Simulation summary

Sn3S3Se2Te (space group P3m1)
functional: r2SCAN+rVV10
remark: without LO-TO splitting
highest Γ-point phonon frequency: 330 1/cm

InGa3Al2As6 (space group Pmm2)
functional: LDA
volume: 23 Å³/atom